Computed values

cubic AuIn2Pd (space group Fm-3m), in the PdNiIn2 lattice / PBEsol (remark: without LO-TO splitting) / highest zone-center phonon frequency: 168 cm⁻¹
trigonal C5Si3TiW (space group P3m1) / r2SCAN / lattice constant a: 3.129 Å / lattice constant c: 13.46 Å / density: 5.469 g/cm³ / mean distance to the nearest neighbour: 1.922 Å
trigonal Br6PbRbTl (space group P312), under biaxial strain of +0.75% in the (11-20) plane / PBEsol / energy relative to the unstrained cell: 0.122 meV/atom / mean in-plane stress, positive in tension: 0.066 GPa
tetragonal Sn2Ta (space group I4/mcm) / PBEsol / resistivity at 300 K: 25.7 μΩ cm
tetragonal Br2CsF2Rb (space group I4mm) / PBEsol / static dielectric constant: 9.5
monoclinic AsBIn3P3 (space group Cm) / r2SCAN / hole mass (harmonic mean over directions): 0.128 m_e
monoclinic Ba2Se3Sr4Te3 (space group C2/m) / r2SCAN (remark: doubtful) / mean electron effective mass: 0.39 electron masses
cubic Cu4PtTa (space group F-43m) / BLYP / volume: 13.7 Å³ per atom